DFT results

formula	symmetry	system	theory	remark	result
SrPdAu4	P-6m2	-	SCAN+rVV10	-	energy of formation -0.6 eV/atom
MgVGe	P4/nmm	at 2 GPa	HSEsol	-	calculated band gap 0.0 eV
La$_{2}$Au	P$\bar{3}$m1, No. 164	-	HSE06	-	bulk modulus 24 GPa
SrBiAsO$_{6}$	P312, No. 149	(0001) biaxial strain, ε = +1.2%	r²SCAN	-	volume 14 Å³/atom
NaCl2	C2/m	-	HISS	doubtful: it relaxed to a cell whose proportions differ from the given one's by over 8%	calculated band gap 5.3 eV
Rb$_{2}$GeSeTe	P2$_{1}$/m, No. 11	-	GGA-PBEsol	-	energy of formation -0.7 eV/atom
SrPtGe$_{2}$Si	I4mm, No. 107	-	SevenNet-0 (machine-learned potential)	-	volume 20 Å³/atom
NiSnO3	R3c	-	PET-OMat-S (machine-learned potential)	not the ground state	bulk modulus 167 GPa
Pt$_{9}$Al$_{2}$Sn	P$\bar{3}$m1, No. 164	-	HSE06	-	lowest optical phonon at the zone centre (negative if imaginary) 43.98 cm⁻¹
CsRbNaAlH$_{6}$	F$\bar{4}$3m, No. 216	(001) biaxial strain, ε = -0.5%	HISS	-	calculated band gap 3.8 eV
Sn$_{2}$ZrS$_{3}$Se$_{3}$	P3m1, No. 156	at p = 2 GPa	optB88-vdW	-	volume 24 Å³/atom
YScLu$_{4}$Ta$_{2}$O$_{14}$	C2/m, No. 12	-	GGA-PBEsol	-	energy of formation -3.4 eV/atom
ordered AgCl$_{0.75}$Br$_{0.25}$	I$\bar{4}$2m, No. 121	+1.5% uniaxial deformation along [001]	MACE-MPA-0 (machine-learned potential)	-	energy relative to the unstrained cell 0.070 meV/atom; uniaxial stress, positive in tension 0.054 GPa
O	P42/mnm	-	rVV10	without LO-TO splitting	top optical phonon 1527 cm-1
TlK$_{2}$InCl$_{4}$	P2/m, No. 10	-	GGA-PBEsol	without LO-TO splitting	top optical phonon 151 cm-1
RbNbF$_{3}$	Pm$\bar{3}$m, No. 221	lattice parameters set to RbVF$_{3}$ values	WC	doubtful: a missing or small moment may come from starting with too little spin, or none	density of states within about 0.4 eV of the Fermi level 0.831 states/eV per atom